DFT results

r²SCAN+rVV10 gives HgAl2Po4 (space group I-4) a DOS(E$_F$) (with SOC) of 0.002 per eV per atom.